First-principles data

AgCd$_2$AlO$_4$ (I$\bar{4}$2m) / HSE06 hybrid DFT / calculated bandgap 1.36 eV
Be$_2$AlCN (P6$_3$/mmc) / HSE06 hybrid DFT / calculated bandgap 2.99 eV
Ti16Nb4N20H (P-4), no spin / r2SCAN meta-GGA / calculated bandgap 0.00 eV
Ni$_4$Ga$_3$Ge$_4$ (R$\bar{3}$m) / DFT-LDA / calculated bandgap 0.00 eV
LaBi7S12 (P21/m) / r2SCAN+rVV10 / calculated bandgap 1.42 eV
4H-GaN (P63mc) / HSE06 hybrid DFT / calculated bandgap 3.10 eV [measured: GaN (2H, P63mc): band gap 3.39 eV (direct)]
Ca$_3$PbS$_4$ (C2/m) / HSE06 hybrid DFT / calculated bandgap 3.02 eV
Y$_2$PtTe$_2$ (P$\bar{3}$m1) / HSE06 hybrid DFT / calculated bandgap 0.09 eV